PBEsol predicts that neutral indium on the copper site in intermetallic AgCu4In [F-43m, no. 216] (24-atom cell) has a density of states within about 0.4 eV of the Fermi level of 0.342 states/eV per atom.

HSE06 predicts that a titanium-on-aluminum substitution (next to 6 Al and 6 Co) in intermetallic Co2Al5 [P6_3/mmc, no. 194] (1 in 20) has a density of states within about 0.4 eV of the Fermi level of 0.186 states/eV per atom.

r2SCAN+rVV10 gives a neutral titanium-site vacancy (site 2 of 2) in Ti3Rh2NiGaAl2 [Amm2, no. 38] (27-atom cell) a density of states within about 0.4 eV of the Fermi level of 0.597 states/eV per atom.

r2SCAN+rVV10+SOC predicts that a neutral lanthanum-site vacancy (18-fold site) in lanthanum palladium nickel boride LaPdNi3B [P6/mmm, no. 191] (36-atom cell) has a density of states within about 0.4 eV of the Fermi level of 0.382 states/eV per atom.

OFR2 gives Mn4CrO8 [C2/m] (remark: not the ground state) a density of states within about 0.4 eV of the Fermi level of 0.247 states/eV per atom, a spin polarisation near the Fermi level of -32.61 % and a largest spin moment on one atom of 4.329 μB.

rev-vdW-DF2 predicts that the tungsten titanium molybdenum selenide W2TiMoSe8 [Pmm2, no. 25] has a density of states within about 0.4 eV of the Fermi level of 0.345 states/eV per atom.

HSE06 gives neutral ruthenium on the platinum site in intermetallic Ru2CoPtAl4 [Cmmm, no. 65] (32-atom cell) a density of states within about 0.4 eV of the Fermi level of 0.263 states/eV per atom, a spin polarisation near the Fermi level of -8.22 %, a net spin moment of the cell of 3.457 μB and a largest spin moment on one atom of 1.440 μB.

LDA gives neutral sulfur on the palladium site in palladium bismuth sulfide Pd3Bi2S2 [I2_13, no. 199] (28-atom cell) a density of states within about 0.4 eV of the Fermi level of 0.317 states/eV per atom.

r2SCAN predicts that a gold-on-nickel substitution in intermetallic Pt3Ni2CuAl6 [P2/m, no. 10] (1 in 4) has a density of states within about 0.4 eV of the Fermi level of 0.287 states/eV per atom.

SG4 predicts that Nb3W9S16Cl2Te6 [P3, no. 143] (close pair) has a density of states within about 0.4 eV of the Fermi level of 0.273 states/eV per atom.

HSE06 predicts that a neutral manganese-site vacancy in intermetallic TaMnIrRh [I-4m2, no. 119] (32-atom cell) has a density of states within about 0.4 eV of the Fermi level of 0.451 states/eV per atom, a spin polarisation near the Fermi level of -2.46 % and a largest spin moment on one atom of 4.190 μB.

MS1 predicts that SrCaCuGe2Si [Fmmm, no. 69] has a density of states within about 0.4 eV of the Fermi level of 0.212 states/eV per atom.